DFT results

At the r²SCAN level, a (102)-oriented surface of Sc$_{2}$Se$_{3}$ (Fddd, orthorhombic) shows a γ$_{surf}$ of 0.58 J m⁻².

According to GW (G0W0 from r2SCAN), half-Heusler TaRuSb (start: r²SCAN) has a computed E$_{gap}$ of 0.94 eV.

At the RPBE level, a (10$\bar{1}$0)-oriented surface of KSnAs (P6$_{3}$mc, hexagonal) (remark: relaxed again to a volume 11% larger than its try's) shows an E$_{ads}$ of CO (RPBE) of -0.12 eV.

At the r2SCAN+rVV10 level, TbBr$_{3}$ (P6$_{3}$/mmc, hexagonal) shows a D$_{calc}$ of 4.40 g/cm3 and an energy above the convex hull of competing phases of 106 meV per atom. As measured, TbBr3 (FeCl3 type, R-3) has a density of 4.67 g/cm³.

According to r2SCAN+rVV10, the neutral In vacancy in InSiTe$_{3}$ (P$\bar{3}$1m, trigonal) has a total magnetic moment difference (cell with one vacancy minus perfect cell) of 0.00 μB.

According to r²SCAN, a He interstitial defect in orthorhombic V$_{2}$C has a He–host binding energy for a single guest atom of -3.45 eV, a volume occupied by a single inserted He atom of 3.3 Å³ and a net cell magnetic moment change ΔM for one added He atom of 0.00 μB.

According to r²SCAN, interstitial He in VMoC (P3m1) has a He–host binding energy for a single guest atom of -3.96 eV, a volume occupied by a single inserted He atom of 5.4 Å³ and a net cell magnetic moment change ΔM for one added He atom of 0.00 μB.

According to r²SCAN, a (10$\bar{1}$0)-oriented surface of Ti$_{4}$In$_{2}$CN (P$\bar{3}$m1, trigonal) has an electron work function of 3.97 eV.